IrOs2Te6 (No. 62) (element: Te) was studied in r2SCAN, harmonic, where its one-dimensional root-mean-square displacement of tellurium at 298 K from r2SCAN equals 0.063 Å.